(010)-oriented SrN6 surface (No. 70), 14.4 Å film
functional: r²SCAN
surface energy: 0.4 J/m2

(10-10)-oriented Y2PdAs2 surface (No. 186), 7.4 Å film
functional: PBEsol
surface energy: 1.6 J/m2

(10-10)-oriented Ti6N2O surface (No. 162), 8.9 Å film
functional: SevenNet-l3i5 (machine-learned potential)
surface energy: 1.7 J/m2

(010)-oriented Ca3Cu4Si2 surface (No. 12), 8.0 Å film
functional: AM05
remark: doubtful: it includes the strain energy of another functional's geometry
surface energy: 1.3 J/m2